Cs2MoOF5, (100) film, about 10 Å thick ({110} on the underlying cubic axes), with Cl for the outermost F by PBEsol => average nearest-neighbor distance 2.224 Å, thickness between the outermost atoms 10.14 Å, first-neighbor distance from a substitutional site to the film's host atoms 2.334 Å
(10-10) VSn surface (P6/mmm, no. 191), 12.5 Å film by r2SCAN => average nearest-neighbor distance 2.618 Å, height difference between the highest and lowest nuclei in the film 11.00 Å, minimum nearest-neighbour distance 2.325 Å
(11-20) HfTiNbN3 surface (P3m1, no. 156), 4.6 Å film by r2SCAN => average nearest-neighbor distance 2.083 Å, height difference between the highest and lowest nuclei in the film 3.172 Å, minimum nearest-neighbour distance 2.005 Å
(100) YPdAs surface (Pnma, no. 62), 13.9 Å film by r2SCAN => average nearest-neighbor distance 2.670 Å, height difference between the highest and lowest nuclei in the film 13.25 Å, minimum nearest-neighbour distance 2.506 Å
(001) WCr surface (Imma, no. 74), 4.3 Å film by r2SCAN => average nearest-neighbor distance 2.440 Å, height difference between the highest and lowest nuclei in the film 1.985 Å, minimum nearest-neighbour distance 2.440 Å
(001) TmAu2 surface (I4/mmm, no. 139), 9.0 Å film by PBEsol => average nearest-neighbor distance 2.954 Å, height difference between the highest and lowest nuclei in the film 7.469 Å, minimum nearest-neighbour distance 2.935 Å
(110) Ti4AuIn3 surface (P4/mmm, no. 123), 8.3 Å film by r2SCAN => average nearest-neighbor distance 2.857 Å, height difference between the highest and lowest nuclei in the film 6.698 Å, minimum nearest-neighbour distance 2.727 Å
(11-20) Sc2Zr3Zn2 surface (R3m, no. 160), 7.2 Å film by r2SCAN => average nearest-neighbor distance 2.808 Å, height difference between the highest and lowest nuclei in the film 5.112 Å, minimum nearest-neighbour distance 2.702 Å
(001) WPt2 surface (Cmcm, no. 63), 9.0 Å film by r2SCAN => average nearest-neighbor distance 2.661 Å, height difference between the highest and lowest nuclei in the film 6.866 Å, minimum nearest-neighbour distance 2.594 Å
RbAu2AsS4 (I222), (100) surface, 9.3 Å film by HSE06 => average nearest-neighbor distance 2.379 Å, height difference between the highest and lowest nuclei in the film 9.217 Å, minimum nearest-neighbour distance 2.188 Å
(110) Co2GaAl surface (Fm-3m, no. 225), 6.0 Å film by PBEsol => average nearest-neighbor distance 2.412 Å, height difference between the highest and lowest nuclei in the film 4.273 Å, minimum nearest-neighbour distance 2.365 Å
La3Au2As4, (010) film, about 8 Å thick (on the ordered crystal's own axes), with Bi for the outermost As by PBEsol => average nearest-neighbor distance 2.714 Å, thickness between the outermost atoms 7.588 Å, first-neighbor distance from a substitutional site to the film's host atoms 2.808 Å
PbSnTe2, (11-20) film, about 9 Å thick ({110} on the underlying cubic axes), with S for the outermost Te by PBEsol => average nearest-neighbor distance 2.730 Å, thickness between the outermost atoms 6.333 Å, first-neighbor distance from a substitutional site to the film's host atoms 2.562 Å
(100) SrZnGa2Sn surface (Imm2, no. 44), 8.9 Å film by r2SCAN => average nearest-neighbor distance 2.780 Å, height difference between the highest and lowest nuclei in the film 7.231 Å, minimum nearest-neighbour distance 2.535 Å
ScO (R-3m), (11-20) surface, 6.6 Å film by r2SCAN => average nearest-neighbor distance 2.014 Å, height difference between the highest and lowest nuclei in the film 4.981 Å, minimum nearest-neighbour distance 1.985 Å
(110) SrPdTe surface (I41md, no. 109), 18.8 Å film by HSE06 => average nearest-neighbor distance 2.849 Å, height difference between the highest and lowest nuclei in the film 17.89 Å, minimum nearest-neighbour distance 2.573 Å
(101) Nb2Cu surface (I4/mcm, no. 140), 5.7 Å film by r2SCAN => average nearest-neighbor distance 2.550 Å, height difference between the highest and lowest nuclei in the film 4.047 Å, minimum nearest-neighbour distance 2.488 Å
(100) Mn2PAs surface (Pmn21, no. 31), 9.7 Å film by PBEsol => average nearest-neighbor distance 2.282 Å, height difference between the highest and lowest nuclei in the film 8.367 Å, minimum nearest-neighbour distance 2.227 Å
Ti3Ir2NiIn2Al, (010) film, about 13 Å thick (on the ordered crystal's own axes), with Pb for the outermost In by PBEsol => average nearest-neighbor distance 2.547 Å, thickness between the outermost atoms 10.88 Å, first-neighbor distance from a substitutional site to the film's host atoms 2.819 Å
(110) Ta5Mo surface (P4/mmm, no. 123), 9.2 Å film by r2SCAN => average nearest-neighbor distance 2.723 Å, height difference between the highest and lowest nuclei in the film 6.775 Å, minimum nearest-neighbour distance 2.663 Å
(010) Co7Ga3 surface (C2/m, no. 12), 4.0 Å film by r2SCAN => average nearest-neighbor distance 2.410 Å, height difference between the highest and lowest nuclei in the film 2.640 Å, minimum nearest-neighbour distance 2.356 Å
Ta2W3S8Se2 (Cm), sheet, 1 layer by r2SCAN+D3(BJ) => average nearest-neighbor distance 2.437 Å, thickness between the outermost atoms 3.341 Å, lattice parameter along the a axis 3.259 Å, lattice parameter b 28.26 Å
(010) ZrTaC2 surface (Pmmn, no. 59), 4.6 Å film by r2SCAN => average nearest-neighbor distance 2.181 Å, height difference between the highest and lowest nuclei in the film 2.318 Å, minimum nearest-neighbour distance 2.102 Å
Ti3Te, (111) film, about 7 Å thick, with Hf for the outermost Ti by PBEsol => average nearest-neighbor distance 2.886 Å, thickness between the outermost atoms 5.457 Å, first-neighbor distance from a substitutional site to the film's host atoms 2.907 Å